Computed values

We ran PET-OMat-S (machine-learned potential) on CoRhAs<sub>2</sub> (P2<sub>1</sub>/m) and found that its heat of formation is -0.37 eV/atom.
When V<sub>5</sub>InB<sub>2</sub> (Immm) is calculated with vdW-DF2, the heat of formation is -0.10 eV/atom.
We ran r²SCAN+SOC on Bi<sub>2</sub>AsS<sub>2</sub> (C2/m) (remark: doubtful: it includes the strain energy of another functional's geometry) and found that its heat of formation is -0.20 eV/atom.
When Au2AgZn4 (R-3m) is calculated with r²SCAN, the heat of formation is -0.17 eV/atom.